DFT results

The etch step *Al + *NH2 + HBr(g) → *Al-Br + NH3(g) (HBr turning NH2 into NH3; once the site has reacted with 1 HBr) on AlN(10-10) with coadsorbed OH (one on each surface Al) and H (one on each surface N) (0.93 nm² slab model) was studied in r2SCAN+rVV10 (remark: the surface is metastable, as it has a lower form), where its length of the new Al-Br bond in the product equals 2.46 Å.